DFT results

compound; space group; case; theory; remark; result; experiment
MnGeSb2O8; Cmmm, No. 65; -; SevenNet-l3i5 (machine-learned potential); not the ground state; incompressibility 164 GPa; -
MnFe4Co3; Pmm2, No. 25; -; MEAM (force field); -; lowest Γ-point phonon frequency excluding acoustic modes (imaginary reported as negative) 87.24 cm⁻¹; -
PdNi2InSb; P3m1, No. 156; +3% biaxial strain in the (0001) plane; BEEF-vdW; -; calculated VBM–CBM gap 0.00 eV; -
TiFeCoSi; P4222, No. 93; -; PBEsol; -; "average DOS within approximately ±0.4 eV of the Fermi level 0.712 states/eV per atom; spin polarisation near the Fermi level 23.74 %; maximum atom-resolved spin moment 0.566 Bohr magnetons; E − E(F-43m ordering) 138.1 meV/atom"; -
MAX-phase V2GaC; -; +2% biaxial strain in the (0001) plane; CHGNet 0.3.0 (machine-learned potential); -; "strain energy per atom 4.239 meV/atom; mean in-plane stress (negative in compression) 2.887 GPa"; -
Ga7AsSb6; I-4m2, No. 119; -; r2SCAN; -; V/N 27.9 Å³ per atom; -
Y2Ni8SiGe; Immm, No. 71; -1% biaxial strain in the (001) plane; PBEsol; -; calculated VBM–CBM gap 0.00 eV; -
α-Na2UO4; -; +3% shear strain between [010] and [100]; PBEsol; without LO-TO splitting; top zone-centre optical mode 748 cm⁻¹; -
Ti5Fe4Au; P4/mmm, No. 123; -; LDA+SOC; -; average DOS within approximately ±0.2 eV of the Fermi level 0.515 states/eV per atom; -
InGa3Al4N8; P3m1; +1.5% uniaxial strain along [0001]; EV93; -; hole effective mass mh* harmonically averaged over directions 0.821 m₀; -
chalcopyrite CdSnAs2; I-42d, No. 122; -; PET-MAD-S 1.6 (machine-learned potential); -; "elastic stiffness constant C44 30.52 GPa; νH 0.321; isotropic aggregate VP 3.859 km s⁻¹; polycrystalline shear wave velocity 1.982 km s⁻¹; θD from elastic constants 216.7 K"; transverse speed of sound 2.06 km/s, Debye temperature 234.4 K (T to 0 K)
Hg3ZnTe4; R3m, No. 160; -; PBEsol; -; "lattice constant a 4.532 Å; lattice constant c 44.42 Å; density 7.425 g/cc; mean nearest-neighbour distance 2.749 Å"; -